Calculated properties

DD-PBE0 on HSE06 geometries run on diamond cubic Si, Sn_Si-Zn_Si complex, charge -1, spin 1/2, about C3v symmetry, nucleus: Si with 3 Si at 2.34 to 2.35 Å and 1 Sn at 2.53 Å, 2.53 Å from the atom with the most spin, mean of 3 alike finished: ∫(ρ↑ − ρ↓) dV over the atom's Voronoi cell = 0.035 electrons
r2SCAN+rVV10 run on amorphous MoO3 with 4.1 OH/nm² (model of the native oxide on Mo), reaction MoCp2H2 → MoH(C5H5)2* + H* (MoCp2H2 = bis(cyclopentadienyl)dihydridomolybdenum), 1.46 nm² surface unit cell (remark: one patch of a glass that a learned potential made) finished: Bader net atomic charge of the reacting O at the saddle point = -1.01 e, Bader net atomic charge of the reacting H at the saddle point = -0.20 e
PBEsol run on vacancy-compensated Ba-doped Pca2₁ Hf0.5Zr0.5O2, Ba on 3.12% of cation sites and vacancies on 1.56% of O sites, fully relaxed (zero stress), one Zr16Hf15BaO63 SQS realization, single ferroelectric domain, Voigt axes 1 ∥ long lattice vector and 3 ∥ P counted from fluorite (remark: not checked against measurements) finished: piezoelectric stress coefficient e33 = -1.43 C m⁻², piezoelectric stress coefficient e31 = -1.52 C m⁻², piezoelectric stress coefficient e32 = -1.72 C m⁻², piezoelectric stress coefficient e15 = -0.25 C m⁻², piezoelectric stress coefficient e24 = 0.64 C m⁻²
RPA@PBEsol//r2SCAN+rVV10 run on SiCl4 on 1 ML OH-capped 4H-SiC(0001) (one OH atop each top Si), adsorbed without dissociation, 1.02/nm² (remark: not checked against measurements; an idealized termination) finished: electronic adsorption energy ΔE_ads, exothermic negative = -0.26 eV
rev-vdW-DF2//r2SCAN+rVV10 run on benzene adsorbed on α-cristobalite SiO2(101) with 4.9 single silanols per nm², adsorbed without dissociation, 0.61/nm² (remark: the same calculation in r2SCAN+rVV10 missed its lab check) finished: electronic adsorption energy ΔE_ads, exothermic negative = -0.47 eV
HSE06 ΔSCF run on Al2O3/In0.5Ga0.5As(110) interface, Al atom (bonded to 5 O at 1.76 to 2.00 Å; 5.4 Å into the amorphous Al2O3 from the interface) in a stack (remark: atoms' shifts narrowly missed their lab check; one small model of the interface; the alloy is an ordered stand-in; the frozen core made Al's shifts 12% off in test molecules) finished: ΔE_B(Al 2p) referenced to the average line position inside the a-Al2O3 layer = -0.20 eV
r²SCAN run on amorphous In-Ga-Zn oxide (In:Ga:Zn = 3:1:2), O atom (bonded to 3 In and 1 Zn; 3.74 Å from the defect) at an O vacancy holding one H (charge -1; as H on metal; the missing O was bonded to 4 In; nearest metals In at 1.9 Å, In at 2.0 Å, In at 2.3 Å, In at 2.3 Å and Ga at 3.5 Å) (remark: such values missed their lab check; a learned potential made the glass; metals trap two of the electrons, and in HSE06 such forms are almost never as stable as charge +1) finished: C_Q(¹⁷O) = -1.51 MHz, asymmetry parameter η of the electric field gradient tensor = 0.36
PBEsol ΔSCF on r2SCAN+rVV10 geometries run on aminated monoclinic HfO2(001) (bridging NH2: 3.8 nm⁻², bridging OH: 3.8 nm⁻²), N atom (bonded to 2 H and C, and to Hf of the surface; donating an H bond to O) of intact adsorbed aniline, adsorbed at an areal density of 0.95/nm² (remark: not checked against measurements; the surface is metastable, as it has a lower form) finished: N 1s core-electron binding energy shift ΔCEBE relative to N with 2 H and C as bonded neighbours in aniline vapour = -0.91 eV
HSE06 (partly with r2SCAN force constants) + T-matrix and Boltzmann transport run on rutile GeO2 (P42/mnm), Sb on Ge's site, charge +1, no free-carrier scattering, 1e20 defects/cm³, averaged over directions (remark: the same calculation in r2SCAN missed its lab check on dopants that give free carriers; the defect's scattering is probably a little low) finished: relative lowering of the 300 K lattice thermal conductivity = 8.4 %, defect-induced thermal resistivity at 300 K = 1.7 m K/kW
LAK on r2SCAN geometries run on amorphous InGaZnO4 of low density (5.24 g/cm³), Ga atom (neighbours O at 1.94, 1.95, 2.00 and 2.00 Å; H at 1.69 Å; nearest metal Zn at 2.91 Å; 1.69 Å from the defect) at an O vacancy holding two H (charge +2; as one H on metal and a hydroxyl; the missing O was bonded to 2 Ga and 1 Zn; nearest metals Ga at 1.9 Å, Ga at 1.9 Å, Zn at 2.6 Å, In at 3.6 Å and Ga at 3.8 Å) (remark: such values missed their lab check; a learned potential made the glass) finished: gallium-71 quadrupolar coupling C_Q = -9.9 MHz, asymmetry parameter η of the electric field gradient tensor = 0.73
r²SCAN run on NiAl (Pm-3m), vacancy-assisted Rh migration, substituting for Al, as a complex with a vacant Al site (remark: this method missed its lab check; a lower, disordered structure isn't counted; an upper bound) finished: E_a for diffusion at constant c_v = 2.03 eV
RPBE on rescaled r2SCAN geometries run on Ag (Fm-3m), freestanding (111) thin film (t = 1.42 nm), 6 monolayers, 300 K, transport along [10-1] (remark: not checked against measurements) finished: ballistic conductance per unit width at E − E_F = -0.2 eV = 15.8 G₀/nm, ballistic conductance per unit width at E − E_F = -0.1 eV = 16.2 G₀/nm, ballistic conductance per unit width at E − E_F = +0.1 eV = 16.5 G₀/nm, ballistic conductance per unit width at E − E_F = +0.2 eV = 16.5 G₀/nm
LAK on r2SCAN geometries run on amorphous In-Ga-Zn oxide (In:Ga:Zn = 1:2:1), O atom (bonded to 3 Ga at 1.85 to 2.01 Å), defect-free, quenched sample 3 (remark: such values missed their lab check; a learned potential made the glass) finished: C_Q(¹⁷O) = 5.01 MHz
r²SCAN run on the Ca adatom on Ca/Si-terminated CrB-type CaSi(001), ideal cut (remark: this method missed its lab check on pure metals' adatoms; uses lower magnetic states in which it wasn't relaxed; this ideal face wouldn't be stable in equilibrium) finished: hopping barrier along [100] = 0.75 eV, sum of formation and migration energies for diffusion along [100], stoichiometric composition at 300 °C = 1.22 eV, migration energy barrier transverse to [100] = 0.94 eV, activation energy for diffusion perpendicular to [100] (formation + migration), stoichiometric crystal at 300 °C = 1.41 eV
RPBE ΔSCF on r2SCAN+rVV10 geometries run on (2×2)-O/Ru(0001) (0.25 ML, hcp hollow), surface Ru atom (bonded to 9 Ru, and to C and Al of the adsorbate; 1.1 Å below the adsorbate-free surface's top heavy atom) beside reacted AlMe3 (split into C2H6Al (on O and Ru) and CH3 (on Ru)), adsorbed at an areal density of 0.99/nm² (remark: its lab check passed, but had no case like this; other products may be lower) finished: binding energy E_b of the ruthenium 3d5/2 level with respect to the Fermi energy after calibration to one experimental line = 279.70 eV, Ru 3d5/2 relative binding energy (substrate line set to zero) = -0.30 eV
TASK on r2SCAN geometries run on Ia-3 In2O3 containing 1.9×10²¹ Zr atoms/cm³ in place of 6.25% of the In atoms, periodic supercell, dopant charge state q = 0, site next to 6 O, undoped r2SCAN cell parameters, site point group 2, SOC not included (remark: the same calculation in HSE06 missed its lab check; another form is close in energy, and other methods may prefer it) finished: calculated electron-induced band gap change in the pristine host (jellium model, equal carrier density) = -0.098 eV, absorption-edge upshift ΔE (undoped host + jellium, same electron concentration n) = 1.543 eV, optical effective mass for the same electron doping modelled by a uniform neutralising background instead of dopants = 0.458 m_0, bare plasma energy of the jellium-doped host at the same electron density = 2.40 eV
HSE06 on r2SCAN geometries run on GaAs (F-43m), anti-phase boundary on the (110) plane, laterally shifted from the ideal geometry, 3% out-of-plane compression, constant-stress work term included, 29 Å between periodic faults (remark: not checked against measurements) finished: calculated bandgap narrowing = 0.282 eV, valence band edge shift with respect to the perfect crystal = 0.256 eV, E_CBM − E_CBM(perfect crystal) = -0.026 eV, calculated E_g without the fault = 1.411 eV
LAK on r2SCAN geometries run on a-InGaZnO (In:Ga:Zn = 1:1:4), O atom (bonded to 1 In and 2 Zn; 3.59 Å from the defect) at interstitial H (charge +1; as a hydroxyl; nearest metals Ga at 2.4 Å, Zn at 2.6 Å, In at 2.6 Å, Ga at 3.1 Å and Ga at 3.5 Å) (remark: such values missed their lab check; a learned potential made the glass) finished: C_Q(¹⁷O) = 4.10 MHz
r2SCAN-D4//ωB97X-D3(BJ) run on gaseous Mo(NCMe)2, name: bis(acetonitrile)molybdenum (remark: not checked against measurements) finished: vertical detachment energy of the anion = 1.45 eV
LAK + Boltzmann transport run on clean Al-terminated ScAl(100) surface (CsCl-type structure), minimal surface repeat unit (remark: the same calculation in r2SCAN missed its lab check on pure metals) finished: degree of diffuse electron scattering, 1 - p (0 when purely specular) = 0.023, (ρ − ρ_bulk)·d per surface of a thick film = 0.85 μΩ cm nm, pre-relaxation diffuseness 1 - p of electron scattering (0 if perfectly specular) = 0.081, resistivity increase due to surface scattering times film thickness, per surface, for thick films with specularity set to zero = 36.74 μΩ cm nm
ωB97X-D3(BJ) run on gas-phase oxidative addition CoCp(CO) + HI → CoHCpI(CO) finished: r(I···H) in the product (cleaved bond) = 2.77 Å, Mayer bond order between the formerly bonded I and H atoms in the product = 0.03, interatomic distance R(Co-I) of the newly created bond in the product = 2.49 Å, Mayer bond order of the new Co-I bond in the product = 0.95, interatomic distance R(Co-H) of the newly created bond in the product = 1.44 Å, Mayer bond order of the new Co-H bond in the product = 0.81
PBEsol run on Co (P63/mmc), free-standing 0.49 nm thick (11-20) film, 4 atomic layers, 300 K, current along [1-100] (remark: not checked against measurements) finished: ballistic conductance per unit width = 7.28 G₀/nm, Sharvin conductance per unit area = 1.15 ×10¹⁵ S/m², area-normalized ballistic conductance relative to bulk = 1.06, conductivity relative to bulk at the same constant relaxation time = 1.06, percentage of ballistic conductance carried by majority-spin electrons = 49 %
r2SCAN+rVV10 run on polar orthorhombic (Pca21) HfO2 with Gd on 12.5% of the cation sites and compensating vacancies on 3.12% of the O sites, stress-free, one quasi-random Hf28Gd4O62 cell finished: average dynamical charge of Gd, Born (transverse) = 4.00 e, average dynamical charge of Hf, Born (transverse) = 5.14 e, average dynamical charge of O, Born (transverse) = -2.58 e
r2SCAN+rVV10 run on vacancy-compensated Ga-doped Pca2₁ Hf0.5Zr0.5O2, Ga on 6.25% of cation sites and vacancies on 1.56% of O sites, ε_xx = ε_yy = -2% referred to the polar phase's (001) plane, this phase's own lowest-energy orientation, one SQS realization, Hf15Zr15Ga2O63 (remark: not checked against measurements) finished: pseudocubic short-axis length = 4.926 Å, intermediate-length cell edge in the pseudocubic setting = 5.139 Å, longest pseudocubic lattice constant = 5.263 Å